## TaIr₅(010) surface (Cmmm, no. 65), 5.8 Å thick
DFT (LDA) results
work function φ: 4.77 eV

## Co3Zn2Ge2, (0001) film, about 13 Å thick (on the ordered crystal's own axes), with Hg for the outermost Zn
vdW-DF2 results
work function φ: 4.89 eV

## HRhS₂, P_{S} defect (4-fold site) in a sheet, 1 of 16 replaced
vdW-DF3-opt2 results
remark: doubtful
work function φ: 5.58 eV

## HfNbWC₃(11-20) surface (P3m1, no. 156), 9.5 Å thick
DFT-HSE06 results
work function φ: 3.66 eV

## IrAl3 (Cmcm), (010) surface, 9.5 Å film
DFT-HSE06 results
remark: doubtful
work function φ: 4.56 eV

## Y₂PtIn(110) surface (P4/mmm, no. 123), 5.0 Å thick
DFT-HSE06 results
work function φ: 3.21 eV

## CaHg2 (P6/mmm), (11-20) surface, 4.9 Å film
DFT-PBEsol results
work function φ: 3.57 eV

## Ir₂CoPt(11-20) surface (R3m, no. 160), 8.1 Å thick
DFT-HSE06 results
remark: doubtful
work function φ: 4.75 eV

## CaRh₂B₂(010) surface (Fddd, no. 70), 4.6 Å thick
DFT (LDA) results
work function φ: 4.49 eV

## Mn₂Fe₂Co(010) surface (Fmmm, no. 69), 7.9 Å thick
DFT-HSE06 results
remark: doubtful
work function φ: 4.74 eV

## Ru₅PdGa₆(001) surface (Immm, no. 71), 19.1 Å thick
r2SCAN+rVV10+SOC results
work function φ: 4.85 eV

## NbSnS2Se2 (C2/m), sheet, 2 layers
r2SCAN+D3(BJ) results
work function φ: 5.58 eV

## NbPtAu (Cmcm), (010) surface, 14.9 Å film
DFT-PBEsol results
work function φ: 5.37 eV

## Pd₄Cu₃Ga₂, (10-10)-oriented slab, about 7 Å thick, orientation given in the ordered crystal's axes, with silver in place of the outermost copper
HISS results
work function φ: 4.25 eV

## ScAu₃(001) surface (Pmmn, no. 59), 10.0 Å thick
DFT-r2SCAN results
work function φ: 4.44 eV

## CaAuCuGe₂(100) surface (I-4m2, no. 119), 6.3 Å thick
r2SCAN+SOC results
work function φ: 4.10 eV